DFT results

PBEsol on r2SCAN geometries predicts that vacancy-mediated migration of nickel in vanadium mononitride [P-6m2, hexagonal] (on N's site, paired with a vacancy of N) (remark: the same calculation in r2SCAN missed its lab check; a lower path may be missing) has an activation energy for diffusion with a frozen-in vacancy concentration of 2.25 eV.

PBEsol on r2SCAN geometries predicts that vacancy-mediated migration of zinc in zirconium diboride [P6/mmm, hexagonal] (on Zr's site, paired with a vacancy of Zr) (remark: the same calculation in r2SCAN missed its lab check; may not be converged with the cell's size) has an activation energy for diffusion with a frozen-in vacancy concentration of 4.74 eV.

r²SCAN predicts that vacancy-mediated migration of calcium in AlTi₂C [P6₃/mmc, hexagonal] (on Al's site, paired with a vacancy of Al) (remark: this method missed its lab check; a structure wasn't relaxed in its final electronic state) has an activation energy for diffusion with a frozen-in vacancy concentration of 0.83 eV.

RPBE on r2SCAN geometries predicts that vacancy-mediated migration of rhenium in molybdenum phosphide [P-6m2, hexagonal] (on Mo's site, paired with a vacancy of Mo) (remark: the same calculation in r2SCAN missed its lab check) has an activation energy for diffusion with a frozen-in vacancy concentration of 3.71 eV.

RPBE on r2SCAN geometries predicts that Au migration by the vacancy mechanism in Ta2AlC [P63/mmc] (on Al's site, paired with a vacancy of Al) (remark: the same calculation in r2SCAN missed its lab check) has an activation energy for diffusion with a frozen-in vacancy concentration of 0.70 eV.

RPBE on r2SCAN geometries predicts that vacancy-mediated migration of vanadium in AlOs [Pm-3m, cubic] (on Al's site, paired with a vacancy of Al) (remark: the same calculation in r2SCAN missed its lab check; a lower, disordered structure isn't counted) has an activation energy for diffusion with a frozen-in vacancy concentration of 4.35 eV.

PBEsol on r2SCAN geometries predicts that Bi migration by the vacancy mechanism in TiAlN2 [I41/amd] (an ordered alloy, on N's site, paired with a vacancy of N) (remark: the same calculation in r2SCAN missed its lab check) has an activation energy for diffusion with a frozen-in vacancy concentration of 2.43 eV.

RPBE on r2SCAN geometries predicts that vacancy-mediated migration of lanthanum in niobium diboride [P6/mmm, hexagonal] (on Nb's site, paired with a vacancy of Nb) (remark: the same calculation in r2SCAN missed its lab check) has an activation energy for diffusion with a frozen-in vacancy concentration of 5.53 eV.

RPBE on r2SCAN geometries predicts that vacancy-mediated migration of bismuth in Al₃Ni₂ [P-3m1, trigonal] (starting from Bi on Ni's site and a vacancy of Ni, whose lowest pair has Bi moved to Al's site) (remark: the same calculation in r2SCAN missed its lab check; an upper bound) has an activation energy for diffusion with a frozen-in vacancy concentration of 0.95 eV.

optB86b-vdW on r2SCAN geometries predicts that vacancy-mediated migration of indium in Al₃Ru₂ [I4/mmm, tetragonal] (on Al's site, paired with a vacancy of Al) (remark: the same calculation in r2SCAN missed its lab check; an upper bound) has an activation energy for diffusion with a frozen-in vacancy concentration of 1.06 eV.

RPBE on r2SCAN geometries predicts that vacancy-mediated migration of tantalum in zirconium disilicide [Cmcm, orthorhombic] (on Zr's site, paired with a vacancy of Zr, axes c < a < b) (remark: the same calculation in r2SCAN missed its lab check) has an activation energy for diffusion with a frozen-in vacancy concentration of 4.72 eV.

r²SCAN gives K migration by the vacancy mechanism in CoSi2 [Fm-3m] (on Si's site, paired with a vacancy of Si) (remark: this method missed its lab check; an upper bound) an activation energy for diffusion with a frozen-in vacancy concentration of -0.48 eV.

PBEsol on r2SCAN geometries gives vacancy-mediated migration of nickel in TiRu [Pm-3m, cubic] (on Ru's site, paired with a vacancy of Ru) (remark: the same calculation in r2SCAN missed its lab check; an upper bound) an activation energy for diffusion with a frozen-in vacancy concentration of 3.88 eV.

r²SCAN predicts that Sc migration by the vacancy mechanism in IrAl [Pm-3m] (on Al's site, paired with a vacancy of Al) (remark: this method missed its lab check; the ideal crystal is unstable in this method) has an activation energy for diffusion with a frozen-in vacancy concentration of 3.23 eV.

optB86b-vdW on r2SCAN geometries gives vacancy-mediated migration of scandium in titanium trialuminide [I4/mmm, tetragonal] (on Al's site, paired with a vacancy of Al) (remark: the same calculation in r2SCAN missed its lab check; an upper bound) an activation energy for diffusion with a frozen-in vacancy concentration of 0.90 eV.